DFT results

baddeleyite (ZrO₂), -1% [010] uniaxial strain
functional: SevenNet-l3i5+D3(BJ) (machine-learned potential)
strain-induced change in total energy: 0.840 meV/atom
stress along the uniaxial loading direction (positive for tension): -2.169 GPa

ordered Ge₀.₂₅Si₀.₇₅ [Cm], +0.5% [100] uniaxial strain
functional: SevenNet-l3i5 (machine-learned potential)
strain-induced change in total energy: 0.195 meV/atom
stress along the uniaxial loading direction (positive for tension): 0.582 GPa

CoCu₃ [Cmmm], biaxially strained by +1.5% in the (001) plane
functional: PET-OMat-S (machine-learned potential)
strain-induced change in total energy: 4.511 meV/atom
average in-plane normal stress (+ tensile, − compressive): 4.096 GPa

GaAlAs2 [P3m1], +1% biaxial strain in the (0001) plane
functional: PBEsol
strain-induced change in total energy: 2.193 meV/atom
average in-plane normal stress (+ tensile, − compressive): 1.558 GPa

zinc-blende CdTe [F-43m], +3% biaxial strain in the (111) plane
functional: PBE
strain-induced change in total energy: 12.06 meV/atom
average in-plane normal stress (+ tensile, − compressive): 1.812 GPa

PtNiCu₂ [C2/m], biaxially strained by +3% in the (010) plane
functional: PET-OMat-S (machine-learned potential)
strain-induced change in total energy: 20.54 meV/atom
average in-plane normal stress (+ tensile, − compressive): 8.402 GPa

ZrSnS₄ [P2/m], +2% axial strain along [001] at fixed cross-section
functional: PET-OMAD-S+D3(BJ) (machine-learned potential)
strain-induced change in total energy: 2.898 meV/atom
stress along the uniaxial loading direction (positive for tension): 2.197 GPa

ordered Sn₀.₁Si₀.₄Ge₀.₅ [I4̄m2], biaxially strained by +3% in the (001) plane
functional: GFN1-xTB (tight binding)
strain-induced change in total energy: 13.02 meV/atom
average in-plane normal stress (+ tensile, − compressive): 2.807 GPa

C, two-dimensional crystal, in-plane strain: +0.8%, biaxial
functional: AM05
strain-induced change in total energy: 4.306 meV/atom
average in-plane stress σ2D (+ tensile, − compressive): 3.117 N/m

ordered Si₀.₅Ge₀.₅O₂ [P2₁/c], biaxially strained by +2.25% in the (001) plane
functional: PET-OMat-S (machine-learned potential)
strain-induced change in total energy: 10.82 meV/atom
average in-plane normal stress (+ tensile, − compressive): 8.199 GPa

HfTaNbZrO₈ [Cmm2], +2% [100] uniaxial strain
functional: PBE
strain-induced change in total energy: 5.164 meV/atom
stress along the uniaxial loading direction (positive for tension): 6.792 GPa

Y₂PCl₃ [P4/mmm], biaxially strained by +1.5% in the (100) plane
functional: MACE-MPA-0 (machine-learned potential)
strain-induced change in total energy: 5.331 meV/atom
average in-plane normal stress (+ tensile, − compressive): 1.978 GPa